DFT results

With r2SCAN+rVV10//rev-vdW-DF2, we obtain for SiHCl3 on Si-terminated Mo3Si(110) with 7.4 Br atoms per nm² preadsorbed (1.35 nm² of surface per periodic cell) (remark: the same calculation in rev-vdW-DF2 missed its lab check on clean surfaces; it binds differently on the clean surface) a change in adsorption energy relative to the clean surface (positive = weaker binding) of 0.16 eV. Calculations on vacancy-assisted platinum migration in nickel monosilicide [Pnma, orthorhombic] (Pt_Si + V_Si start, lowest-energy pair with Pt on the Ni site, axes b < a < c) with RPBE on r2SCAN geometries (remark: the same calculation in r2SCAN missed its lab check; may not be converged with the cell's size) yield an activation energy for diffusion with a frozen-in vacancy concentration of 1.05 eV. With DD-r2SCAN, we obtain for Sb on N's site in wurtzite AlN [P63mc] (net spin 2 μB at charge +2 and 1 μB at charge +1) (remark: the spin is unsure; such barriers missed their lab check, and real ones can be far lower) an activation barrier for capture of a hole at charge +1, Marcus model of 0.50 eV. Calculations on interstitial Si near the interface of Si4O5N2 on Si(001) (0.3 Å into amorphous Si4O5N2 from interface 1, bonded to 1 N + 3 Si at charge +2 and to 1 O + 2 Si at charge -2) with HISS (remark: one site in one model; includes a wider rearrangement of the stack; the defect moves or rebonds away from this site; a charge may be bound only by the small cell; the same calculation in HSE06 missed its lab check) yield an effective correlation energy U for defect charge q = -1 of -1.13 eV. With ωB97M-V/C-PCM//B3LYP-D4, we obtain for the splitting of the germanium–hydrogen bond of Ge(GeH3)(SiH3)2–H (a cluster mimicking SiGe) by the OH⁻ anion in water (1 M etchant, +3 explicit H2O, direct reaction, no adduct formed) (remark: this method missed its lab check; ωB97M-V's barriers for Ge and SiGe are far above those from measured etch rates) a Gibbs free energy barrier at 25 °C (largest rise from the reactants or any preceding minimum) of 142.1 kJ mol⁻¹ and a decadic logarithm of the Eyring–Polanyi rate per bond in s⁻¹ at 25 °C with etchant at 1 mol dm⁻³ of -12.1. Calculations on a Ga atom (bonded to 5 O; 3.68 Å from the defect) at an O vacancy with one H 2.1 Å away (charge -1; as H on metal; the missing O was bonded to 3 Ga; the metals nearest to the vacant site are Ga at 1.4 Å, Ga at 1.6 Å, Ga at 2.2 Å, Ga at 3.2 Å and Ga at 3.6 Å) in amorphous Ga2O3 (a-Ga2O3) with r2SCAN (remark: not checked against measurements; a learned potential made the glass; metals trap two of the electrons; without the cell's charged background, about 0.2 eV higher per unit of positive charge; with the core hole its sign may differ) yield an initial-state Ga 1s core-level binding energy shift relative to the Ga average in the defect-free film of -0.46 eV and an initial-state chemical shift of the Ga 1s XPS binding energy from the same atom's defect-free value of -0.12 eV. Calculations on a Zn atom (bonded to 4 O; 3.04 Å from the defect) at an O vacancy (charge +2; the missing O was bonded to 3 In; nearest metals In at 2.3 Å, In at 2.7 Å, In at 2.8 Å, Zn at 2.9 Å and Zn at 3.0 Å) in amorphous indium-zinc oxide (2:1 In:Zn) with r2SCAN (remark: such values missed their lab check; a learned potential made the glass; includes a lasting rearrangement of the glass) yield a ⁶⁷Zn quadrupolar coupling constant C_Q of 23.8 MHz and an asymmetry ηQ of the quadrupole coupling tensor of 0.58. Calculations on La on Al's site next to Si on Al's site in alpha-Al2O3 [R-3c] (charge 0, spin 1/2, about C1 symmetry, nucleus: O with 2 Al at 1.71 to 1.80 Å and 1 La at 2.09 Å, 2.35 Å from the atom with the most spin) with HSE06 (remark: this charge is never the stable one) yield a ¹⁷O principal hyperfine coupling constant (smallest in magnitude) of -87.8 MHz, a ¹⁷O A-tensor eigenvalue of intermediate magnitude of -88.1 MHz, an oxygen-17 hyperfine interaction tensor eigenvalue farthest from zero of -131 MHz and an A_iso^core(¹⁷O) of 10.1 MHz.